Calculations on a bilayer of GaSe-type GaInTe2 (Te-Ga-In-Te from the bottom) in AbbA AbbA stacking (site letters run upward through the stack, cations lowercase and anions uppercase) with DFT (LDA) (remark: not checked against measurements) yield an energy relative to AbbA BccB stacking of 95.76 meV per unit cell, an interlayer spacing between the facing atomic planes of 4.097 Å and an electrostatic potential step (vacuum above minus below) of -168.4 mV.

With DFT (LDA), we obtain for a bilayer of GaSe-type Ga2SeTe (Te-Ga-Ga-Se from the bottom) on GaSe-type Ga2SeTe (Se-Ga-Ga-Te from the bottom) in AbbA AbbA stacking (site letters run upward through the stack, cations lowercase and anions uppercase) (remark: not checked against measurements) an energy relative to AbbA BccB stacking of 72.58 meV per unit cell and an interlayer spacing between the facing atomic planes of 4.155 Å.

Calculations on a parallel bilayer of GaSe-type InTe in AbbA AbbA stacking (site letters run upward through the stack, cations lowercase and anions uppercase) with HSE06-D3(BJ) on r2SCAN+rVV10 geometries (remark: not checked against measurements; sensitive to the layer spacing, which this method didn't relax) yield an energy relative to AbbA BccB stacking of 177.48 meV per unit cell.